Calculated properties

According to HSE06-D3//r2SCAN+rVV10, SiF2-adsorbed hydroxylated m-HfO2 (-111) surface, 2.3 bridging and 2.3 terminal OH groups/nm² (coverage 0.76 per nm², intact) (remark: not checked against measurements) has an energy of adsorption, negative when adsorption is favorable of -2.21 eV.

At the DFT (r2SCAN) level, an interstitial H2 molecule in amorphous InGaZnO4 of low density (4.75 g/cm³) (mean over sites beside voids, Fermi level at the conduction band minimum, against H2 gas) (remark: a learned potential made the glass; not checked against measurements) shows an E_form (molecular H2, charge 0) of -0.13 eV.

According to rev-vdW-DF2//r2SCAN+rVV10, the reaction HF(g) → HF(surface, split or whole) on (101)-oriented anatase-phase TiO2 with HF adsorbed on its previously bare surface at an areal density of 0.9 nm⁻² (1.16 nm² cell) (remark: not checked against measurements) has a ΔEr averaged over coverage from 0 to this value of -1.04 eV.

At the vdW-DF2 level, acetylacetone (enol) adsorbed on bare TiN(111), ending in Ti (coverage 1.08 per nm², intact) (remark: the same calculation in r2SCAN+rVV10 missed its lab check; at best metastable, as a reacted form is lower in r2SCAN+rVV10) shows an energy of adsorption, negative when adsorption is favorable of -3.40 eV.

According to r2SCAN+rVV10//rev-vdW-DF2, the reaction RuO(C6H6)* → RuO* + C6H6* on Ru(0001) (remark: the same calculation in rev-vdW-DF2 missed its lab check) has an activation barrier relative to the adsorbed reactant of 0.28 eV.

At the HSE06 on r2SCAN geometries level, a Ga atom (neighbours O at 1.82, 1.83, 1.88 and 1.91 Å; nearest metal Zn at 3.03 Å; 4.11 Å from the defect) at an O vacancy holding one H (charge 0; as H on metal; the missing O was bonded to 1 Ga and 3 Zn; nearest metals Zn at 2.0 Å, Zn at 2.0 Å, Ga at 2.0 Å, Zn at 2.1 Å and Zn at 3.6 Å) in non-crystalline Ga-Zn oxide of metal composition Ga:Zn = 1:1 (remark: not checked against measurements; a learned potential made the glass; this method's Ga and In couplings were 30 to 70% too small in two measured radicals; the isotropic part lacks core polarization; this form is never the stable one in HSE06) shows an isotropic ⁶⁹Ga hyperfine interaction A_iso of 61.8 MHz, a ⁶⁹Ga hyperfine tensor eigenvalue closest to zero of 57.2 MHz, a ⁶⁹Ga hyperfine principal value (intermediate in magnitude) of 57.7 MHz and a principal value of A(⁶⁹Ga) with the largest magnitude of 70.6 MHz.

At the DD-PBE0 on HSE06 geometries level, P on Si's site next to interstitial H in β-Si3N4 [P63/m] (charge +1, spin 1/2, about C1 symmetry, nucleus: H with 5 N at 2.41 to 2.75 Å and 3 Si at 2.66 to 2.70 Å, part of the defect and with the most spin) (remark: this charge is never the stable one) shows a ¹H isotropic hyperfine coupling constant of 1377 MHz, a ¹H anisotropic hyperfine constant b (A∥ = a + 2b) of 1.13 MHz and a Voronoi spin population of the atom of 0.815 electrons.

At the transition-state theory on ωB97M-V//r2SCAN+rVV10 level, benzenethiol adsorbed on amorphous SiO2 surface bearing 4.1 OH groups per nm² (1.45 nm² cell) (remark: not checked against measurements; one patch of a glass that a learned potential made; the slab has a lower form) shows a molecular desorption activation energy from the local Arrhenius slope at 250 °C of 0.87 eV, a base-10 logarithm of the rate constant for desorption of the intact molecule in s⁻¹ at 150 °C of 7.1, a base-10 logarithm of the rate constant for desorption of the intact molecule in s⁻¹ at 250 °C of 9.1, a base-10 logarithm of the rate constant for desorption of the intact molecule in s⁻¹ at 350 °C of 10.4 and a base-10 logarithm of the rate constant for desorption of the intact molecule in s⁻¹ at 450 °C of 11.3.